[HSE06 hybrid DFT] Tl₂PtI₄ (thallium platinum iodide) (P4/mmm): calculated least direct gap = 1.95 eV, calculated band gap with spin-orbit coupling = 1.39 eV, calculated least direct gap with spin-orbit coupling = 1.79 eV
[r²SCAN+rVV10] LiScCl₄ (lithium scandium chloride) (P2/m): electron mass (along b) = 0.66 m_e